DFT results

| Crystal | Space group | Theory | Remark | Result |
|---|---|---|---|---|
| La3FeSn | Pm-3m | r2SCAN meta-GGA | - | electrons per atom (filled shells, La 5d) 2.2; band centre from the Fermi level (filled shells, La 5d) -1.93 eV; electrons per atom (filled shells, La 4f) 0.2; band centre from the Fermi level (filled shells, La 4f) -1.32 eV; electrons per atom (filled shells, Fe 3d) 7.0; band centre from the Fermi level (filled shells, Fe 3d) -1.86 eV |
| tetragonal EuCu2Ge2 | I4/mmm | r2SCAN meta-GGA | - | permittivity at 633 nm (ε1) 1.9; permittivity at 633 nm (ε2) 13 |
| tetragonal Ag2Pd14Te9 | I4/m | r2SCAN meta-GGA | - | permittivity at 633 nm (ε1) -7.4; permittivity at 633 nm (ε2) 17 |
| tetragonal Pd5SnSb | P4/mmm | r2SCAN meta-GGA | metallic, and in good metals electrons carry most of the heat | bulk over shear modulus 3.81; longitudinal sound speed 4.38 km/s; transverse sound speed 1.93 km/s; mean sound speed 2.18 km/s; Debye temperature 251 K; minimum lattice thermal conductivity 0.68 W/(m K) |
| tetragonal ScTi2SnN | P4/mmm | r2SCAN meta-GGA | - | volume 15.7 Å³ per atom |
| monoclinic Y3Ni4Cu2 | C2/m | r2SCAN meta-GGA | - | mean Bader basin volume (Y) 16.0 Å³; mean Bader basin volume (Ni) 17.6 Å³; mean Bader basin volume (Cu) 16.9 Å³ |
| LaCu2GaGe | P4/nmm | r2SCAN meta-GGA | - | electrons per atom (filled shells, Ge 4p) 3.3; band centre from the Fermi level (filled shells, Ge 4p) -2.79 eV |
| KCaBO3 | P63/mmc | r2SCAN meta-GGA | - | energy above hull 0.0 meV/atom; cohesive energy 5.71 eV/atom; density 2.84 g/cm³ |